Calculated properties

MACE-MPA-0 (machine-learned potential) run on monoclinic GaB5P6 (space group Cm) finished: volume = 12.8 Å³/atom
MS2 run on BC2N (space group P2221), at 6 GPa finished: volume = 5.7 Å³/atom
PBEsol run on CoNiGeSi (space group P4mm) finished: volume = 11.9 Å³/atom
PET-MAD-S 1.6 (machine-learned potential) run on rhombohedral Si7C4Ge3 (space group R3m), biaxially strained by -2.25% in the (0001) plane finished: volume = 13.8 Å³/atom